DFT results

Within ωB97M-V/SMD//B3LYP-D4 with no outer waters, [TiF₂(OH)₂(H₂O)₂](aq) + HF(aq) = [TiF₃(OH)(H₂O)₂](aq) + H₂O (remark: not checked against measurements, and ωB97M-V/SMD's mean absolute error on binding constants is 8.1 log units) is found to have a log K at 25 °C of 8.7 and a standard-state reaction Gibbs free energy (25 °C) of -49.5 kJ/mol.